{"compound": "MnAgF6", "space_group": "P-1", "method": "r2SCAN+U", "mean on site force constant (Ag) [N/m]": 187, "mean on site force constant (Mn) [N/m]": 603, "mean on site force constant (F) [N/m]": 144}
{"compound": "CuCa2SrF8", "space_group": "P-1", "method": "r²SCAN", "mean on site force constant (Sr) [N/m]": 159, "mean on site force constant (Ca) [N/m]": 134, "mean on site force constant (Cu) [N/m]": 235, "mean on site force constant (F) [N/m]": 96}
{"compound": "Zr2LaF11", "space_group": "Ibam", "method": "r²SCAN", "mean on site force constant (La) [N/m]": 218, "mean on site force constant (Zr) [N/m]": 467, "mean on site force constant (F) [N/m]": 115}
{"compound": "magnesium silicide (Mg2Si)", "space_group": "Pnma", "method": "r²SCAN", "mean on site force constant (Mg) [N/m]": 66, "mean on site force constant (Si) [N/m]": 97}